According to DFT-r2SCAN, ZrTiGe2Se2 [P4mm] has a mean atomic volume of 18.2 Å³ per atom.

At the PET-OMAD-S (machine-learned potential) level, GaAlSTeSe [P1, no. 1] (P1 ordering, 43% unlike pairs) shows a mean atomic volume of 25.9 Å³ per atom.